DFT results

With SCAN+rVV10, we obtain for Bi substituting for Te (Bi_Te) (site 3 of 8) in trigonal W2MoVTe8 in P3m1 (1 in 24) (remark: doubtful: it includes the strain energy of another functional's geometry) a substitution energy E_sub of 1.30 eV.
With DFT-r2SCAN, we obtain for monoclinic RhNi5Cu6 in P2/m an average DOS within approximately ±0.4 eV of the Fermi level of 1.097 states/eV per atom, a spin polarization P close to the Fermi level of -55.38 % and a maximum atom-resolved spin moment of 0.601 μB.
Calculations on a (0001) slab of hexagonal Au3Ag3Ga in P6_3/m (11.8 Å film) with DFT-r2SCAN yield an average DOS within approximately ±0.2 eV of the Fermi level of 0.311 states/eV per atom.
Calculations on a neutral Hg vacancy (VHg) (site 3 of 3) in trigonal Cd3Hg3S5Te in P3m1 (36-atom cell, from the pure elements) with DFT-PBEsol yield a formation enthalpy of 2.19 eV.
With PET-OMat-S (machine-learned potential), we obtain for Pd substituting for Ni (PdNi) (next to 4 Fe, 4 Mn and 4 Ni) in tetragonal Mn2Fe3Ni3 in P4mm (1 in 12) a substitution energy E_sub of 0.10 eV.
With MACE-MPA-0 (machine-learned potential), we obtain for a neutral Hf-on-Te antisite defect (HfTe) (next to 3 Hf) in trigonal HfPtTe4 in P-3m1 (24-atom cell, from the pure elements) (remark: doubtful: it includes the strain energy of another functional's geometry) a formation enthalpy of 3.44 eV.
With GW (G0W0 from r²SCAN), we obtain for orthorhombic bismuth tantalate (BiTaO4) in Pnc2 a theoretical largest gap near EF of 4.614 eV and a theoretical HOMO-LUMO energy gap ΔEHL of 4.614 eV. Measurements on BiTaO4 (phase not stated) find a band gap of 2.7 eV.
With DFT-HSE06, we obtain for a (0001) slab of rhombohedral Ta4Mo3 in R-3m (19.6 Å film) an average DOS within approximately ±0.2 eV of the Fermi level of 0.630 states/eV per atom.
Calculations on Mn substituting for Ti (site 4 of 5) in Ti5GeSi2 in Ama2 (1 in 20) with DFT-PBEsol yield a unit-cell parameter a of 5.093 Å, a b of 7.463 Å, a c lattice constant of 12.73 Å, an average distance from the impurity site to the 15 nearest atoms of 2.951 Å and a change in cell volume per atom of -0.779 %.
Calculations on triclinic ordered NiBr1.25Cl0.75 in P1 with rVV10 yield a ΔHf of -0.57 eV per atom.
Calculations on tetragonal MnCo4 in I4/m with DFT-r2SCAN yield a volume of 11.4 Å^3/atom.
With AM05, we obtain for W substituting for Cu (WCu) in orthorhombic SrCuO2 (1 in 8) (remark: doubtful: it includes the strain energy of another functional's geometry) a substitution energy E_sub of -1.04 eV.
Calculations on a (110) slab of orthorhombic Ti2ZnGe3 in Amm2 (7.7 Å film) with r²SCAN+D3(BJ) yield a γ_surf of 1.62 J/m^2.
Calculations on the (100) surface of V7Ge in I4/mmm (6.3 Å film) with DFT-HSE06 yield a vacuum work function of 4.62 eV.
Calculations on β-arsenic tritelluride with HISS+SOC yield a theoretical band-gap energy of 0.34 eV. In the lab, As2Te3 (monoclinic, C2/m) shows a band gap of 1.0 eV (0 K).
Calculations on a neutral Ru-on-Au antisite defect (RuAu) in tetragonal RuAuZn2 in P4/mmm (32-atom cell, from the pure elements) with optB88-vdW (remark: doubtful: it includes the strain energy of another functional's geometry) yield a formation enthalpy of 1.52 eV.
Calculations on the (101) surface of Ti2NbRu3 in P4/mmm (8.7 Å film) with optB88-vdW (remark: doubtful: it includes the strain energy of another functional's geometry) yield a γ_surf of 2.83 J/m^2.
With DFT-r2SCAN, we obtain for tetragonal Ba3Nb2S7 in I4/mmm an average DOS within approximately ±0.4 eV of the Fermi level of 0.261 states/eV per atom.
With DFT-HSE06, we obtain for Li substituting for Mg (LiMg) in tetragonal MgLa2SiO6 in I4/m (1 in 4) (remark: doubtful) a M_tot per cell of 0.253 μB and a maximum atom-resolved spin moment of 0.018 μB.
With DFT-HSE06, we obtain for a (110) slab of tetragonal MgRuGa in I4mm (6.7 Å film) a vacuum work function of 4.12 eV.
Calculations on the (010) surface of InGaPAs in Pmm2 (10.2 Å film) with HISS yield a valence band maximum below the vacuum level of 5.51 eV.
With HSE06+D3, we obtain for a nanosheet of monoclinic PtSSe in Cm (2 layers) a cleaving energy of 0.37 J/m^2.
Calculations on Mg substituting for Al (MgAl) (site 3 of 3) in monoclinic In2Ga2Al3As7 in Cm (1 in 9) with DFT-r2SCAN yield a unit-cell parameter a of 7.105 Å, a b of 4.103 Å, a c lattice constant of 23.69 Å, an average distance from the impurity site to the 4 nearest atoms of 2.575 Å and a change in cell volume per atom of 0.676 %.
With rMS-RPBEl, we obtain for monoclinic SrCaIrGaO6 in Cm (remark: doubtful: it includes the strain energy of another functional's geometry) a mixing energy relative to Sr2IrGaO6 and Ca2IrGaO6 in the C2/m structure of 6.536 meV/atom.